DFT results

- In5PdY3 (P31m, #157), neutral vacancy on the In sublattice (V_In) (12-fold site), 27-atom cell: DFT-r2SCAN avg. 1NN radial relaxation around the defect (+ outward, − inward) -0.034 Å, maximum host-atom displacement 0.192 Å
- MnBaS2O8 (R-3, #148), neutral vacancy on the O sublattice (V_O) (3-fold site), 36-atom cell: DFT-r2SCAN avg. 1NN radial relaxation around the defect (+ outward, − inward) -0.177 Å, maximum host-atom displacement 0.342 Å